First-principles data

monoclinic HfO2(-111) with oxygen replaced by sulfur at 6.9 per nm², starting from the clean surface, recoil ejection of Hf from the surface, kick along the outward normal to the Hf atom, which has 5 Hf-S bonds to the surface and lies 1.21 Å below the highest atom, 1.31 nm² cell at 0 K, one trajectory after a recoil of 16.09 eV, the departing fragment being the kicked atoms with any ligands that hung on them, less any that have broken away
functional: r2SCAN molecular dynamics
kinetic energy of the departing fragment along the normal (at 13.99 fs): 14.52 eV
kinetic energy of the departing fragment along the normal (at 25.63 fs): 12.89 eV
kinetic energy of the departing fragment along the normal (at 40.42 fs): 11.53 eV
kinetic energy of the departing fragment along the normal (at 53.45 fs): 10.24 eV
kinetic energy of the departing fragment along the normal (at 70.38 fs): 8.20 eV
kinetic energy of the departing fragment along the normal (at 88.38 fs): 6.09 eV